Simulation summary

Formula	Symmetry	System	Theory	Result	experimental value
MgCdPb2O4	Pm	+1.8% shear strain between [001] and [010]	GGA-PBE	wavenumber of the lowest-lying optical phonon at the Brillouin zone centre (negative if imaginary) 45.76 cm^-1; ⟨ε∞⟩ 4.759; mean long-wavelength refractive index 2.182	-
cubic F3KSn	Pm-3m, No. 221	-	SevenNet-l3i5 (machine-learned potential)	wavenumber of the lowest-lying optical phonon at the Brillouin zone centre (negative if imaginary) -112.5 cm^-1	-
ZrMo2Cr	P2/m	-	GGA-PBE	wavenumber of the lowest-lying optical phonon at the Brillouin zone centre (negative if imaginary) 154.4 cm^-1	-
cubic AuLuSn	F-43m, No. 216	under 3 GPa	MACE-MPA-0 (machine-learned potential)	wavenumber of the lowest-lying optical phonon at the Brillouin zone centre (negative if imaginary) 121.9 cm^-1	-
BiSbSe2Te	-	isolated sheet	PET-OMat-S+D3(BJ) (machine-learned potential)	wavenumber of the lowest-lying optical phonon at the Brillouin zone centre (negative if imaginary) 48.20 cm^-1	-
hexagonal BInNP	P-6m2, No. 187	-	r2SCAN+rVV10	wavenumber of the lowest-lying optical phonon at the Brillouin zone centre (negative if imaginary) -113.4 cm^-1	-
cubic Co3Fe4Ni	Im-3m, No. 229	-	GGA-PBEsol	wavenumber of the lowest-lying optical phonon at the Brillouin zone centre (negative if imaginary) -58.45 cm^-1	-
α-quartz BeF2	-	-	r2SCAN meta-GGA	wavenumber of the lowest-lying optical phonon at the Brillouin zone centre (negative if imaginary) 99.42 cm^-1	-
trigonal ordered Cd0.2Mg0.8S	P3m1, No. 156	-	PET-OMat-S (machine-learned potential)	wavenumber of the lowest-lying optical phonon at the Brillouin zone centre (negative if imaginary) 25.68 cm^-1	-
8H-ZnS	P63mc	started as P63mc (form 1)	GGA-PBE	wavenumber of the lowest-lying optical phonon at the Brillouin zone centre (negative if imaginary) 27.01 cm^-1; ⟨ε∞⟩ 5.904; mean long-wavelength refractive index 2.430; Δn (ne − no) 0.006	ZnS (cubic, F-43m): electronic permittivity = 5.1 (298 K), refractive index = 2.4 (at 632 nm, 298 K); ZnS (wurtzite, P63mc): size of the birefringence = 0.02
LiCuS	P63/mmc	+3% biaxial strain in the (0001) plane	GGA-PBE	wavenumber of the lowest-lying optical phonon at the Brillouin zone centre (negative if imaginary) 33.67 cm^-1	-
monoclinic CGeNa4S6	Cm, No. 8	-	PET-MAD-S 1.6 (machine-learned potential)	wavenumber of the lowest-lying optical phonon at the Brillouin zone centre (negative if imaginary) 15.83 cm^-1	-
wurtzite CdSe	P63mc	+1.6% biaxial strain in the (0001) plane	bond-order (force field)	wavenumber of the lowest-lying optical phonon at the Brillouin zone centre (negative if imaginary) 60.30 cm^-1	-
rhombohedral AgAlSSe	R3m, No. 160	-	GGA-PBEsol	wavenumber of the lowest-lying optical phonon at the Brillouin zone centre (negative if imaginary) 41.64 cm^-1	-
hexagonal CaCuP	P-62m, No. 189	-	GGA-PBEsol	wavenumber of the lowest-lying optical phonon at the Brillouin zone centre (negative if imaginary) 100.6 cm^-1	-
rhombohedral AgBiSe2	-	-	r2SCAN meta-GGA	wavenumber of the lowest-lying optical phonon at the Brillouin zone centre (negative if imaginary) 60.56 cm^-1	-
Pt2PdCoSi4	Pm	-	PET-OMat-S (machine-learned potential)	wavenumber of the lowest-lying optical phonon at the Brillouin zone centre (negative if imaginary) 71.46 cm^-1	-
trigonal Se2Zr	P-3m1, No. 164	-	PBE+D3(BJ)	wavenumber of the lowest-lying optical phonon at the Brillouin zone centre (negative if imaginary) 111.7 cm^-1	-
CuPt-ordered GaAlAs2	R3m	at 0.5 GPa	GGA-PBE	wavenumber of the lowest-lying optical phonon at the Brillouin zone centre (negative if imaginary) 66.64 cm^-1	-
tetragonal Cu2NiZn	P4/mmm, No. 123	-	GGA-PBE	wavenumber of the lowest-lying optical phonon at the Brillouin zone centre (negative if imaginary) 158.6 cm^-1	-
orthorhombic CdLi2Sb2Sr	Pmc21, No. 26	-	GGA-PBEsol	wavenumber of the lowest-lying optical phonon at the Brillouin zone centre (negative if imaginary) 33.07 cm^-1	-
Cs2PdF6	Fm-3m	-	GGA-PBEsol	wavenumber of the lowest-lying optical phonon at the Brillouin zone centre (negative if imaginary) 58.39 cm^-1	-
cubic BaSnO3	Pm-3m	-0.5% uniaxial strain along [111]	CHGNet 0.3.0 (machine-learned potential)	wavenumber of the lowest-lying optical phonon at the Brillouin zone centre (negative if imaginary) 73.92 cm^-1	-
Ti2GaAl	P4/mmm	+2.25% biaxial strain in the (001) plane, other dimensions held	DFT-LDA	wavenumber of the lowest-lying optical phonon at the Brillouin zone centre (negative if imaginary) 149.6 cm^-1	-
cubic CdLiPd2	Fm-3m, No. 225	-	GGA-PBE	wavenumber of the lowest-lying optical phonon at the Brillouin zone centre (negative if imaginary) 117.6 cm^-1	-
trigonal ordered In0.75Ga0.25Se	P3m1, No. 156	-	PET-MAD-S 1.6+D3(BJ) (machine-learned potential)	wavenumber of the lowest-lying optical phonon at the Brillouin zone centre (negative if imaginary) 18.21 cm^-1	-
Na3LiBr4	P-43m	-	PET-OMAD-S (machine-learned potential)	wavenumber of the lowest-lying optical phonon at the Brillouin zone centre (negative if imaginary) 31.01 cm^-1	-
Ge3Si	P3m1	-1.5% biaxial strain in the (0001) plane	GGA-PBEsol	wavenumber of the lowest-lying optical phonon at the Brillouin zone centre (negative if imaginary) 49.19 cm^-1	-
trigonal As6Ga5Sb	P31m, No. 157	-	GFN1-xTB (tight binding)	wavenumber of the lowest-lying optical phonon at the Brillouin zone centre (negative if imaginary) 45.25 cm^-1	-
hcp Cu	P63/mmc, No. 194	under biaxial strain of +2.4% in the (11-20) plane, other dimensions fixed	GFN1-xTB (tight binding)	wavenumber of the lowest-lying optical phonon at the Brillouin zone centre (negative if imaginary) 55.46 cm^-1	-
trigonal AlAs2Ga2Sb	P3m1, No. 156	-	GGA-PBEsol	wavenumber of the lowest-lying optical phonon at the Brillouin zone centre (negative if imaginary) 44.92 cm^-1	-
beta-InSe	P63/mmc, No. 194	-	PET-OMAD-S+D3(BJ) (machine-learned potential)	wavenumber of the lowest-lying optical phonon at the Brillouin zone centre (negative if imaginary) 14.31 cm^-1	-